Simulation summary

crystal & space group & system & method & remark & result \\
\hline
Sn₂MoNb & #65 & - & r²SCAN & - & mean atomic volume 22 Å^3/atom \\
RuBiO₄ & #5 & - & r2SCAN+rVV10 & - & heat of formation -1.2 eV per atom \\
(100) NiAgRbF₆ surface & #216 & - & r2SCAN+U & - & surface energy per unit area 0.5 J m-2 \\
V₂Rh₃O₁₀ & #113 & - & r2SCAN+rVV10 & - & calculated density 6.29 g/cm³; ΔE vs. competing phases 20 meV per atom; cohesive energy Ec 5.42 eV per atom; density of states at the Fermi level 0.20 per eV per atom \\
CaCuSnS2 & R-3m & - & r²SCAN & - & mean atomic volume 23 Å^3/atom \\
Ag₄Rb₃F₁₂ & #229 & - & r²SCAN & - & heat of formation -1.9 eV per atom \\
VSr₃O₆ & #36 & - & r²SCAN & - & largest atomic magnetic moment 0.46 Bohr magnetons; magnetization 0.00 T; lowest energy among non-FM spin configurations, referenced to FM -7 meV per magnetic atom \\
NaIO3 & R3c & - & diffusion Monte Carlo on cohesion (with LDA's fixed nodes, against r2SCAN) & - & ΔE_coh (DMC − DFT) -0.13 eV per atom \\
(001) Al₃FeZnCu₂Te₈ surface & #35 & - & r2SCAN+rVV10 & - & surface energy per unit area 0.4 J m-2 \\
IrScSbTe₅ & #1 & - & r2SCAN+rVV10 & - & mean atomic volume 28 Å^3/atom \\
WSr₂O₅ & #14 & - & r²SCAN & - & mean atomic volume 17 Å^3/atom \\
SnBaS₃ & #62 & - & G0W0 with spin-orbit coupling & - & calculated E_gap 1.9 eV \\
RhMn₂Ge & #123 & - & r²SCAN & - & bulk modulus 137 GPa \\
Sn₃Ba₃N₄ & #12 & - & r²SCAN & - & net spin moment 0.0 μB/atom \\
Sc₃N & #12 & - & r²SCAN & the magnetic order is undecided & largest atomic magnetic moment 0.48 Bohr magnetons; magnetization 0.12 T; magnitude of the spin polarisation of the Fermi-level density of states 11 %; lowest energy among non-FM spin configurations, referenced to FM 0.0 meV per magnetic atom \\
W₃Ge₂ & #194 & - & r²SCAN & - & net spin moment 0.0 μB/atom \\
Hf₂SiN₄ & #70 & - & r²SCAN & - & net spin moment 0.0 μB/atom \\
NiTeO₃ (nickel(II) tellurite) & #62 & - & r2SCAN+U & - & mean discharge potential against lithium with a lower cut-off of 1.5 V 1.97 V; Li storage capacity down to 1.5 V 915 mAh/g; volume change on Li uptake down to 1.5 V 158 % \\
Co₂CuSe₃ & #11 & - & r2SCAN+rVV10 & - & calculated density 5.82 g/cm³; ΔE vs. competing phases 138 meV per atom; cohesive energy Ec 3.89 eV per atom \\
(102) NiCrGdSmSi₄ surface & #59 & - & r²SCAN & - & work function Φ 3.3 eV \\
VZnN₂ & #122 & - & r²SCAN & - & largest atomic magnetic moment 0.83 Bohr magnetons; magnetization 0.25 T; magnitude of the spin polarisation of the Fermi-level density of states 91 %; lowest energy among non-FM spin configurations, referenced to FM 61 meV per magnetic atom \\
Li6BeV3O3H6F23 & R3 & start: r²SCAN & GW (G0W0 from r2SCAN) & - & calculated E_gap 8.8 eV \\
V₂La₂Ge₃ & #71 & - & r²SCAN & - & net spin moment 0.0 μB/atom \\
CuAl₂O₄ (copper(II) aluminate) & #74 & - & r2SCAN+U & - & calculated lowest direct bandgap 2.10 eV \\